Calculated properties

r²SCAN+rVV10 run on Y6TeO12 (#148) finished: net spin moment = 0.0 μ_B/atom